Calculated properties

Crystal; Symmetry; Theory; Remark; Result
antiperovskite Y₃TlC; -; GGA-PBEsol; -; "longitudinal sound velocity vl (polycrystalline) 4.987 km s⁻¹; transverse acoustic velocity vT in polycrystalline form 3.110 km s⁻¹; Debye temperature derived from elastic moduli 359.0 K"
SiSSe; Cc, monoclinic; r²SCAN; -; maximum zone-centre vibrational frequency of the computational cell 522.2 1/cm
Al-Y-Sc compound AlY₂Sc; P4/mmm, tetragonal; DFT-LDA; -; "density of states within about 0.2 eV of the Fermi energy 1.239 states/eV per atom; average Fermi velocity 2.163 10⁵ m/s"
molybdenum vanadium boride MoVB₄; P6/mmm, hexagonal; GGA-PBEsol; -; cell volume per atom 8.1 Å3/atom
Ba3In2Zn; P4/mmm; r²SCAN; doubtful: the k-mesh, or the interpolation on it, may be too coarse; "cell parameter a 4.118 Å; cell length c 13.13 Å"
lead hafnium zirconium oxide Pb₃Hf₂ZrO₉; P3m1, trigonal; DFT-LDA; -; calculated energy gap 3.02 eV
KBrF; I4/mmm, tetragonal; r²SCAN+D3(BJ)-ATM; -; "mean electronic dielectric constant ε∞ 2.711; static refractive index n(0) averaged over directions 1.647; birefringence Δn (ne − no) 0.410"
Zr-Ag-Zn compound ZrAgZn₂; Fm3̄m, cubic; PBEsol+SOC; -; "density of states within about 0.2 eV of the Fermi energy 0.454 states/eV per atom; average Fermi velocity 5.039 10⁵ m/s; isotropic shear modulus μ (Hill approximation) 45.50 GPa; modulus of elasticity (Hill average) 121.2 GPa; c11 158.7 GPa; c12 100.8 GPa"